* tetragonal SrLaFe2O6 (P4/mmm): MACE-MPA-0 (machine-learned potential) lowest optical phonon frequency at Γ (imaginary shown as negative) 68.90 cm⁻¹
* trigonal AlBNP (P3m1), -2% biaxial strain in the (0001) plane: PBEsol lattice strain Δd/d0 of the (0001) planes 0.617 %